Task: estimate the r²SCAN+rVV10 result for the reaction SiH2Cl2(g) → SiHCl2* + H* (dissociative adsorption) at the two atoms of one dimer (bare Si and bare Si) on bare Si(001)-2×1 in a supercell containing four dimers (1.18 nm² cell).
Answer: r(Si-Si), bond formed, in the product geometry 2.33 Å and H-Si bond length of the newly formed bond in the product 1.49 Å